First-principles data

crystal  system  theory  remark  result
thermal ALD of Mo on Mo(321) using MoO2Br2 and Al(CH3)3  doses: 10 Pa for 2 s then 100 Pa for 10 s, with 5 s purges  a mean-field microkinetic model on optB88-vdW//rev-vdW-DF2 (worse than guessing on published processes)  this model missed its lab check; every site acts as a step edge in the model; saturation is unsure, as dense layers rebuild the surface; no growth of Mo, with solid Al2O3 favoured; that may be false, as this functional puts deposition too far uphill  net Mo atom uptake per ALD cycle at 400 °C 0.00 atoms/nm²
the reaction SiF3I* → SiF3* + I* on Si-terminated tetragonal MoSi2(112)  -  RPBE//rev-vdW-DF2  the reactant is unbound in this method, so this means little  transition-state energy relative to the adsorbed reactant 0.47 eV
clean amorphous InGaZnO4 surface  Cl atom (bonded to O and Zn of the surface) of reacted Cl2 (split into Cl (on Zn) and Cl (on O and Zn)), at a coverage of 0.86/nm²  HSE06 ΔSCF on r2SCAN+rVV10 geometries  its lab check passed, but had no case like this; one small patch, and a learned potential made the glass; other products may be lower; less sure, as electrons probably drifted into a level that the hole pulls down  Cl 2p3/2 XPS binding energy referred to the vacuum level of the surface before adsorption and calibrated to a single measured peak 207.43 eV
bare Cu(111) slab  reaction [C5HF6O2]* + Hf(NMe2)4 → NMe2* + [C5HF6O2]Hf(NMe2)3* (Hf(NMe2)4 = tetrakis(dimethylamido)hafnium) at a full inhibitor layer of hexafluoroacetylacetone (enol) (bound by Hhfac → C5HO2F6* + ½ H2; 2.7 per nm²), 1.48 nm² supercell  rev-vdW-DF2//r2SCAN+rVV10  not checked against measurements; a surface atom is drawn up, over an unknown barrier  reaction energy before product desorption, relative to the separated reactants 0.19 eV
substitutional nitrogen impurity (N_O) in an amorphous oxide of In and Zn in the atomic ratio 1:3  on a fourfold O site with Zn (1.92, 2.15 Å) and In (2.17, 2.43 Å) neighbors in the pristine host, Fermi energy at the conduction band edge, with respect to ½N2 and ½O2  r2SCAN  a learned potential made the glass; not checked against measurements, and a related check on crystals missed; a single hole may be bound too weakly; one site in one model; includes a lasting rearrangement of the glass  formation energy in charge state 0 4.61 eV
aqueous cleavage of the Si-O bond of Si(OSiH3)2(CH3)-OSiH3 (a cluster model of a low-k organosilicate) by water (helped by H2PO4⁻)  3 extra explicit H2O, [etchant] = 1 M, associative pathway  PBE0-D3(BJ)/SMD//B3LYP-D4  this method missed its lab check; in ωB97M-V/SMD it lies below a neighboring minimum, so is no barrier from that side  ΔG(separated reactants → TS2) at 25 °C (H transfer) 72.1 kJ/mol
H_i defect in amorphous In-Ga-Zn oxide, cation ratio In:Ga:Zn = 1:4:1  total charge -1, r(Ga–H) = 1.57 Å, r(H···O) = 2.51 Å to the nearest O  r2SCAN  a learned potential made the glass; this method's wavenumbers just missed their lab check  highest-frequency H vibrational mode (harmonic) 1886 1/cm; H Bader charge -0.44 e
the gas-phase addition MoO2F2 + Si2H6 → MoO(SiH3O)(SiH3)F2  -  ωB97X-D3(BJ)  -  net atomic charge of Mo in the product from Hirshfeld population analysis 0.91 e; product Hirshfeld net charge on the reaction-site Si 0.42 e
surface-chlorinated monoclinic HfO2(-111) (Cl coverage: 9.2 atoms/nm²)  ligand transfer Cl* + Al(CH3)3 → CH3* + AlCl(CH3)2, which hands CH3 to a top Hf atom (originally bonded to 4 O and 3 Cl), 1.31 nm² surface cell  rev-vdW-DF2//r2SCAN+rVV10  r2SCAN+rVV10 missed its lab check on barriers; a lower path may exist; includes the strain of a crowded layer  activation barrier relative to the adsorbed state 1.29 eV; ETS relative to the separated reactants 0.76 eV; overall barrier including desorption (largest rise from any state to a later one) 1.29 eV
the gas-phase dissociative ionization e⁻ + ZnMe(GeH3) → ZnMe⁺ + GeH3 + 2 e⁻  -  PBE0-D3(BJ)//ωB97X-D3(BJ)  not checked against measurements  thermochemical threshold at 0 K 10.16 eV
wurtzite GaN with Y on 50% of the cation sites  stress-free, one quasi-random Ga24Y24N48 cell  HSE06  not checked against measurements  lattice parameter a 3.570 angstrom; lattice constant c 5.212 angstrom
amorphous Ga-Zn oxide (Ga:Zn = 1:5)  Ga atom (neighbours O at 1.81, 1.84, 1.87 and 1.89 Å; nearest metal Zn at 2.84 Å; 4.74 Å from the defect) at an O vacancy (charge +1; the missing O was bonded to 1 Ga and 2 Zn; nearest metals Zn at 1.5 Å, Zn at 1.8 Å, Ga at 2.9 Å, Zn at 3.0 Å and Zn at 3.5 Å)  r2SCAN  a learned potential made the glass; it may ionize in a larger cell; this form is never the stable one in HSE06  s contribution to the local spin moment in the PAW sphere 0.004 electrons; spin-up minus spin-down p occupancy of the atom's PAW sphere 0.003 electrons; spin-up minus spin-down d occupation in the atom's PAW sphere 0.000 electrons